Computed values

KCN in Pnma | PBEsol | ⟨ε∞⟩ 1.589 | mean long-wavelength refractive index 1.260; vs experimental value: KCN (Fm-3m): refractive index 1.41 (single crystal, at 589 nm, 298 K)
orthorhombic K2PtSe2 in Immm, orthorhombic | PBEsol | ⟨ε∞⟩ 6.255 | mean long-wavelength refractive index 2.501
rhombohedral RhF3 in R-3c, rhombohedral | LDA (remark: doubtful) | ⟨ε∞⟩ 8.925 | mean long-wavelength refractive index 2.987
Cd2Si2P3Bi in C2 | r2SCAN (remark: doubtful) | ⟨ε∞⟩ 12.26 | mean long-wavelength refractive index 3.501